Compound; Space group; System; Functional; Remark; Result; experiment
Ti₂Zr₄BSb₂; Amm2, No. 38; biaxially strained by +2% in the (100) plane; PBEsol; -; atomic volume 19.1 Å³ per atom; -
AgMg₂O₆I; R3, No. 146; R3 ordered phase, 88% dissimilar pairs; N12-SX; doubtful: it includes the strain energy of another functional's geometry; E − E(R3 order, 100% unlike pairs) 13.84 meV/atom; -
SnCuMn; Pnma, No. 62; -; PBEsol+DMFT; -; "long-time d-shell moment in the paramagnet (maximum over sites) 3.430 μ_B; largest instantaneous d-shell magnetic moment 3.582 μ_B"; -
Mo₂TiS₈; C2/m, No. 12; lattice fixed to that of ZrMo₂S₈; r2SCAN-L; -; calculated band gap 0.00 eV; -
Ga₄NP₃; P3m1, No. 156; uniaxial [1-100] strain of -1%; r²SCAN; -; "E(ε) − E(0) 0.740 meV/atom; uniaxial tensile stress (negative in compression) -1.404 GPa"; -
Sn₂GaAu₂; Cmc2₁, No. 36; uniaxially strained by +2.4% along [010], zero transverse strain; HSE12s; -; calculated band gap 0.00 eV; -
Cd₆BeS₇; R3, No. 146; -; optPBE-vdW; -; atomic volume 24.2 Å³ per atom; -
Y₄In₃BN₈; P3m1, No. 156; -; PBE0; -; calculated band gap 1.75 eV; -
AgInTe2; I-42d; at 3 GPa; PBEsol; -; calculated minimum direct band gap 0.215 eV; AgInTe2 (I-42d) at ambient pressure: smallest direct gap 1.12 eV (300 K, absorption)
Al₃NiRu₂; P4/mmm, No. 123; uniaxial [001] strain of +0.8%; LAK; -; near-Fermi-level density of states (DOS, window half-width ≈ 0.2 eV) 0.504 states/eV per atom; -
Zn₄PbSe₅; I4/mmm, No. 139; -; SCAN; -; formation enthalpy -0.38 eV per atom; -
NiAg2CuO4; P2/m; +1% biaxial strain in the (001) plane; r²SCAN; doubtful; net magnetic moment μ 0.33 μB/atom; -
Zn4SnTe5; Imm2; -; PET-OMat-S (machine-learned potential); -; lowest ω_opt(Γ) (< 0 if imaginary) 24.17 cm⁻¹; -
Pd₅MnAs; P4/mmm, No. 123; biaxially strained by -3% in the (001) plane; PBEsol; not the ground state; "near-Fermi-level density of states (DOS, window half-width ≈ 0.4 eV) 0.431 states/eV per atom; maximum spin magnetic moment on a single atom 3.934 μ_B; E(ε) − E(0) 21.36 meV/atom; mean biaxial stress (tension positive) -7.450 GPa"; -
NiMn₂Ge; P4/mmm, No. 123; -; PBEsol; -; formation enthalpy -0.15 eV per atom; -
Na4ZnAs2; R-3m; -; HSE06; -; atomic volume 27.1 Å³ per atom; -
CuRhCa₃; P2₁/m, No. 11; -; AM05; -; calculated band gap 0.00 eV; -
krypton (Kr); P6₃/mmc, No. 194; at 1.5 GPa; TASK; -; directional harmonic mean hole mass ⟨1/m_h*⟩⁻¹ 2.103 m_0; -
La5PSb4; I4/mmm; -; GAM; -; near-Fermi-level density of states (DOS, window half-width ≈ 0.2 eV) 0.123 states/eV per atom; -
Pb₂Cd₂Sb₃P; C2, No. 5; -; LDA; doubtful: it includes the strain energy of another functional's geometry; formation enthalpy 0.10 eV per atom; -
VNb2S3Se3; P3m1; -; rev-vdW-DF2; -; net magnetic moment μ 0.09 μB/atom; -
downeyite (selenious anhydride); -; uniaxial [100] strain of -2.4%; PET-OMat-S+D3(BJ) (machine-learned potential); -; "E(ε) − E(0) 0.367 meV/atom; uniaxial tensile stress (negative in compression) -0.417 GPa"; -
Fe2Sb3; R-3c; +1.5% biaxial strain in the (0001) plane; BLYP; -; net magnetic moment μ 0.24 μB/atom; -
W₃TaSSe₇; Cm, No. 8; -; rev-vdW-DF2; -; near-Fermi-level density of states (DOS, window half-width ≈ 0.4 eV) 0.293 states/eV per atom; -